Calculated properties

According to r2SCAN, iridium diffusion by exchange with a vacancy in ScAl (Pm-3m, No. 221) (replacing scandium, with a scandium-site vacancy as its partner) (remark: this method missed its lab check; may not be converged with the cell's size) has an activation energy for diffusion with a frozen-in vacancy concentration of 1.23 eV.

At the PBEsol on r²SCAN geometries level, silicon diffusion by exchange with a vacancy in Ru2Al3 (I4/mmm, No. 139) (replacing aluminum, with an aluminum-site vacancy as its partner) (remark: the same calculation in r2SCAN missed its lab check) shows an activation energy for diffusion with a frozen-in vacancy concentration of 1.14 eV.

According to PBEsol on r²SCAN geometries, indium diffusion by exchange with a vacancy in tungsten hemicarbide (P-31m, No. 162) (replacing tungsten, with a tungsten-site vacancy as its partner) (remark: the same calculation in r2SCAN missed its lab check) has an activation energy for diffusion with a frozen-in vacancy concentration of 2.88 eV.

At the r2SCAN level, rhenium diffusion by exchange with a vacancy in OsAl (Pm-3m, No. 221) (replacing aluminum, with an aluminum-site vacancy as its partner) (remark: this method missed its lab check) shows an activation energy for diffusion with a frozen-in vacancy concentration of 5.38 eV.

According to PBEsol on r²SCAN geometries, beryllium diffusion by exchange with a vacancy in ruthenium monosilicide (Pm-3m, No. 221) (replacing ruthenium, with a ruthenium-site vacancy as its partner) (remark: the same calculation in r2SCAN missed its lab check; an upper bound) has an activation energy for diffusion with a frozen-in vacancy concentration of 3.24 eV.